DFT-HSE06 run on ScTiAl6 (P4/mmm), Cd_Al (next to 8 Al, 2 Sc and 2 Ti), substitution level 1/24 finished: density of states N(E) averaged over approximately EF ± 0.4 eV = 0.305 states/eV per atom
TM run on CsKLaBiSe4 (P2/m) finished: atomic volume = 33.1 Å^3/atom